According to HSE06 on r²SCAN geometries, a Zn atom (bonded to 4 O; to 5 O without the defect; 2.30 Å from the defect) at an O vacancy holding one H (charge -1; as H on metal; the missing O was bonded to 1 In, 1 Ga and 2 Zn; nearest metals Ga at 2.0 Å, In at 2.1 Å, Zn at 2.3 Å, Zn at 2.4 Å and In at 3.6 Å) in InGaZnO4 (amorphous) (remark: such values missed their lab check; a learned potential made the glass; it may ionize in a larger cell; metals trap two of the electrons, and in HSE06 such forms are almost never as stable as charge +1; the sign means little, as η is near 1) has a quadrupole coupling C_Q of ⁶⁷Zn of -29.6 MHz.